{"formula": "regular O atom near the interface of HfO2/SiO2 on Si(001)", "case": "1.0 Å into the amorphous SiO2 from interface 1, the upper (001) face of Si against SiO2, total charge +1, reaction: H in a bond of the channel → H on the interface's O", "xc": "r2SCAN + harmonic transition-state theory", "remark": "one path at one site in one model; the reactants have a lower arrangement; only H's modes are counted; no tunnelling; not checked against measurements", "kinetic isotope effect on the forward rate, hydrogen over deuterium (at 125 °C)": 2.5, "kinetic isotope effect on the forward rate, hydrogen over deuterium (at 400 °C)": 1.8}
{"formula": "Ge dangling bond with three Ge back-bonds in the near-interface region of Ge(001) covered by SiO2", "case": "0.7 Å into the Ge from interface 1, total charge 0, reaction: Ge• + H2 → Ge-H + H", "xc": "r2SCAN + harmonic transition-state theory", "remark": "one path at one site in one model; only H's modes are counted; no tunnelling; not checked against measurements", "kinetic isotope effect on the forward rate, hydrogen over deuterium (at 125 °C)": 4.5, "kinetic isotope effect on the forward rate, hydrogen over deuterium (at 400 °C)": 2.8}
{"formula": "O₂Si≡Si• centre near the SiO2/Si(001) interface, model 2", "case": "0.9 Å into the amorphous SiO2 from interface 1, total charge 0, reaction: Si-H + HCl → Si-Cl + H2", "xc": "r2SCAN + harmonic transition-state theory", "remark": "one path at one site in one model; only H's modes are counted; no tunnelling; not checked against measurements", "kinetic isotope effect on the forward rate, hydrogen over deuterium (at 125 °C)": 2.5, "kinetic isotope effect on the forward rate, hydrogen over deuterium (at 400 °C)": 1.9, "kinetic isotope effect on the reverse rate, hydrogen over deuterium (at 125 °C)": 2.6, "kinetic isotope effect on the reverse rate, hydrogen over deuterium (at 400 °C)": 2.2}
{"formula": "near-interface oxygen vacancy in a-HfO2/a-InGaZn4O7", "case": "2.9 Å into the amorphous InGaZn4O7 from interface 2, total charge +1, reaction: H in the O vacancy → the vacancy + H on a nearby anion", "xc": "r2SCAN + harmonic transition-state theory", "remark": "one path at one site in one model; an end point may not be fully relaxed; may include a change elsewhere in the stack; more than one step, with one saddle converged; only H's modes are counted; no tunnelling; not checked against measurements", "kinetic isotope effect on the forward rate, hydrogen over deuterium (at 125 °C)": 2.0, "kinetic isotope effect on the forward rate, hydrogen over deuterium (at 400 °C)": 1.6, "kinetic isotope effect on the reverse rate, hydrogen over deuterium (at 125 °C)": 4.3, "kinetic isotope effect on the reverse rate, hydrogen over deuterium (at 400 °C)": 2.5}
{"formula": "vacant O site near the interface of (001)-oriented monoclinic HfO2 on amorphous SiO2", "case": "5.9 Å into the monoclinic HfO2 from interface 1, total charge 0, reaction: among the atoms of the O vacancy + H2, a step that breaks Hf-H, Hf-H and Hf-H and forms Hf-H and Hf-H", "xc": "r2SCAN + harmonic transition-state theory", "remark": "one path at one site in one model; a more direct path may be much lower; only H's modes are counted, with one too many at the saddle; no tunnelling; not checked against measurements", "kinetic isotope effect on the forward rate, hydrogen over deuterium (at 125 °C)": 1.4, "kinetic isotope effect on the forward rate, hydrogen over deuterium (at 400 °C)": 1.1}
{"formula": "regular O atom near the a-SiO2/a-InGaZnO4 interface (model 2)", "case": "6.6 Å into the amorphous InGaZnO4 from interface 1, total charge +1, reaction: O-H → H on another O, sought towards the channel's middle", "xc": "r2SCAN + harmonic transition-state theory", "remark": "one path at one site in one model; only H's modes are counted; no tunnelling; not checked against measurements", "kinetic isotope effect on the forward rate, hydrogen over deuterium (at 125 °C)": 3.4, "kinetic isotope effect on the forward rate, hydrogen over deuterium (at 400 °C)": 2.2, "kinetic isotope effect on the reverse rate, hydrogen over deuterium (at 125 °C)": 2.8, "kinetic isotope effect on the reverse rate, hydrogen over deuterium (at 400 °C)": 1.9}
{"formula": "regular Al-O bond near the interface of Al2O3 on As-terminated In0.5Ga0.5As(001)", "case": "1.0 Å into the amorphous Al2O3 from interface 1, the upper As-terminated (001) face of In0.5Ga0.5As against Al2O3, total charge 0, reaction: Al-O + H2 → Al-H + H-O", "xc": "r2SCAN + harmonic transition-state theory", "remark": "one path at one site in one model; the bonds that change differ from those named; only H's modes are counted; no tunnelling; not checked against measurements", "kinetic isotope effect on the forward rate, hydrogen over deuterium (at 125 °C)": 1.5, "kinetic isotope effect on the forward rate, hydrogen over deuterium (at 400 °C)": 1.7, "kinetic isotope effect on the reverse rate, hydrogen over deuterium (at 125 °C)": 2.6, "kinetic isotope effect on the reverse rate, hydrogen over deuterium (at 400 °C)": 2.0}
{"formula": "intact Hf–O bond near the amorphous HfO2/amorphous In3GaZn2O8 interface", "case": "1.7 Å into the amorphous HfO2 from interface 2, total charge 0, reaction: Hf-O + H2 → Hf-H + H-O", "xc": "r2SCAN + harmonic transition-state theory", "remark": "one path at one site in one model; only H's modes are counted; no tunnelling; not checked against measurements", "kinetic isotope effect on the forward rate, hydrogen over deuterium (at 125 °C)": 2.0, "kinetic isotope effect on the forward rate, hydrogen over deuterium (at 400 °C)": 1.9, "kinetic isotope effect on the reverse rate, hydrogen over deuterium (at 125 °C)": 2.9, "kinetic isotope effect on the reverse rate, hydrogen over deuterium (at 400 °C)": 2.0}
{"formula": "O vacancy near the interface of SiO2 on Si0.75Ge0.25(001) strained to Si", "case": "0.9 Å into the Si0.75Ge0.25 from interface 1, total charge +1, reaction: Si-H-Si → Si-Si + H on a nearby anion", "xc": "r2SCAN + harmonic transition-state theory", "remark": "one path at one site in one model; only H's modes are counted; no tunnelling; not checked against measurements", "kinetic isotope effect on the forward rate, hydrogen over deuterium (at 125 °C)": 1.7, "kinetic isotope effect on the forward rate, hydrogen over deuterium (at 400 °C)": 1.5, "kinetic isotope effect on the reverse rate, hydrogen over deuterium (at 125 °C)": 5.5, "kinetic isotope effect on the reverse rate, hydrogen over deuterium (at 400 °C)": 2.8}
{"formula": "near-interface oxygen vacancy in a-HfO2/a-InGaZnO4", "case": "2.6 Å into the amorphous InGaZnO4 from interface 2, total charge +1, reaction: H in the O vacancy → the vacancy + H on a nearby anion", "xc": "r2SCAN + harmonic transition-state theory", "remark": "one path at one site in one model; only H's modes are counted; no tunnelling; not checked against measurements", "kinetic isotope effect on the forward rate, hydrogen over deuterium (at 125 °C)": 1.8, "kinetic isotope effect on the forward rate, hydrogen over deuterium (at 400 °C)": 1.6, "kinetic isotope effect on the reverse rate, hydrogen over deuterium (at 125 °C)": 5.9, "kinetic isotope effect on the reverse rate, hydrogen over deuterium (at 400 °C)": 2.9}
{"formula": "Ga2Al≡N• dangling-bond center near the Al2O3/Al0.25Ga0.75N(0001) interface", "case": "1.1 Å into the Al0.25Ga0.75N from interface 2, the N face, (000-1), of Al0.25Ga0.75N against Al2O3, total charge 0, reaction: N-H + H′2 → N-H′ + HH′", "xc": "r2SCAN + harmonic transition-state theory", "remark": "one path at one site in one model; only H's modes are counted; no tunnelling; not checked against measurements", "kinetic isotope effect on the forward rate, hydrogen over deuterium (at 125 °C)": 3.6, "kinetic isotope effect on the forward rate, hydrogen over deuterium (at 400 °C)": 2.4, "kinetic isotope effect on the reverse rate, hydrogen over deuterium (at 125 °C)": 3.6, "kinetic isotope effect on the reverse rate, hydrogen over deuterium (at 400 °C)": 2.4}
{"formula": "near-interfacial V_O in Si0.75Ge0.25(001)/SiO2/HfO2 (Si0.75Ge0.25 pseudomorphic to Si)", "case": "0.3 Å into the Si0.75Ge0.25 from interface 1, the upper (001) face of Si0.75Ge0.25 against SiO2, total charge 0, reaction: Si-Si + NH3 → Si-NH2 + H-Si", "xc": "r2SCAN + harmonic transition-state theory", "remark": "one path at one site in one model; only H's modes are counted; no tunnelling; not checked against measurements", "kinetic isotope effect on the forward rate, hydrogen over deuterium (at 125 °C)": 5.5, "kinetic isotope effect on the forward rate, hydrogen over deuterium (at 400 °C)": 2.8, "kinetic isotope effect on the reverse rate, hydrogen over deuterium (at 125 °C)": 1.9, "kinetic isotope effect on the reverse rate, hydrogen over deuterium (at 400 °C)": 1.6}